Computed values

- amorphous mixed oxide of indium, gallium and zinc in the atomic proportions 2:1:1, H atom (neighbours Zn at 1.69 Å (which has 4 O), In at 1.91 Å (5 O); nearest O at 2.48 and 2.49 Å) at interstitial H (charge -1; as H on metal; nearest metals Zn at 1.7 Å, In at 1.9 Å, In at 2.6 Å, Zn at 2.7 Å and In at 3.0 Å): HSE06 on r2SCAN geometries (remark: such values missed their lab check, which had only other elements; a learned potential made the glass; usually not the lowest form at this charge) ²H quadrupolar coupling constant (C_Q) 0.044 MHz, asymmetry ηQ of the quadrupole coupling tensor 0.52
- (2×2)-O/Ru(0001) (0.25 ML, hcp hollow), surface Ru atom (bonded to 9 Ru, and to F of the adsorbate; 1.2 Å below the adsorbate-free surface's top heavy atom) beside intact adsorbed HF, coverage 0.99 per nm²: PBEsol ΔSCF on r2SCAN+rVV10 geometries (remark: its lab check passed, but had no case like this) binding energy Eb of the ruthenium 3d5/2 level with respect to the Fermi energy after calibration to one experimental line 279.65 eV, Ru 3d5/2 CLS relative to the substrate component -0.35 eV
- low-density amorphous InGaZnO4 (4.75 g/cm³), O atom (bonded to 2 In and 1 Zn at 1.90 to 2.10 Å), defect-free, quenched sample 6: DFT-r2SCAN (remark: such values missed their lab check; a learned potential made the glass) ¹⁷O C_Q 4.98 MHz, asymmetry ηQ of the quadrupole coupling tensor 0.71
- amorphous In-Ga-Zn oxide (In:Ga:Zn = 5:1:6), In atom (neighbours O at 2.09, 2.10, 2.15, 2.17 and 2.27 Å; H at 2.13 Å; nearest metal Ga at 3.02 Å; 2.13 Å from the defect) at interstitial H (charge -1; as H on metal; nearest metals In at 2.1 Å, In at 2.2 Å, In at 2.2 Å, In at 2.9 Å and Zn at 2.9 Å): LAK ΔSCF on r2SCAN geometries (remark: not checked against measurements; a learned potential made the glass; usually not the lowest form at this charge; without the cell's charged background, about 0.2 eV higher per unit of positive charge) In 3d core-level binding energy shift relative to the In average in the defect-free film -0.11 eV